Ge(100)-(2×1), with one Cl on each dimer atom, recoil ejection of Ge from the surface, kick along the outward normal to the Ge atom, which has 4 Ge-Ge bonds to the surface and lies 3.28 Å below the highest atom, 1.28 nm² cell at 0 K, one trajectory after a recoil of 10.42 eV
functional: r²SCAN molecular dynamics
upward displacement of the Ge atom at 283.16 fs: 6.50 angstrom